DFT results

[r2SCAN+rVV10] Tb6HgSe4 (Cmcm), (130) surface: surface energy = 0.90 J/m2
[DFT (r2SCAN)] half-Heusler TiPdSn (F-43m), (311) surface (remark: may be polar): surface energy = 1.66 J/m2